compound; space group; method; mean distance d_avg of the 14 nearest atoms from the Ca site [angstrom]
Ca2SrAl2As4; C2/m; DFT (PBEsol); 3.478